Within DFT (r2SCAN), the Σ3 (111)[1-10] symmetric tilt grain boundary in rock-salt MgO (remark: from thin grains and few k-points, so it can be tenths of an eV off) is found to have a theoretical band gap of 5.33 eV.

Interstitial F in InGaZnO4 (P2/m) (Ga and Zn ordered in rows, charge -1, atom: O with 2 Ga at 1.83 to 2.02 Å and 2 Zn at 2.07 to 2.08 Å, 2.4 Å from the defect) was studied in PBEsol ΔSCF on r2SCAN geometries (remark: such values missed their lab check), where its core-level O 1s binding-energy shift (relative to the same site in the perfect crystal) equals -0.69 eV and its core-level O 1s binding-energy shift (relative to the mean over O's sites in the perfect crystal) equals -0.59 eV.